According to optB88-vdW//r2SCAN+rVV10, the reaction HBpin → B(pin)* + H* (HBpin = pinacolborane) on clean ruthenium (0001) surface (simulation cell cross-section 1.01 nm²) (remark: not checked against measurements) has a final-state energy with products adsorbed, relative to reactants at infinite separation of -1.62 eV.